{"compound": "TiW₃", "space_group": "#10", "system": "+1.5% strain along [001], no Poisson relaxation", "method": "LDA", "computed band gap [eV]": 0.00}
{"compound": "ordered Sn₀.₂₅Si₀.₇₅", "space_group": "#156", "system": "(0001) plane strained biaxially by +0.8%", "method": "PW91", "computed band gap [eV]": 0.00}
{"compound": "PbGeSSe", "space_group": "#26", "method": "GW (G0W0 from PBE)", "computed band gap [eV]": 0.86}
{"compound": "CuInOS", "space_group": "#25", "system": "same cell size and shape as NaInOS", "method": "WC", "computed band gap [eV]": 0.00}